Simulation summary

WMoO6 (No. 25), ε_[100] = +3%, uniaxial by PET-OMat-S (machine-learned potential) => mean atomic volume 14.6 A^3/atom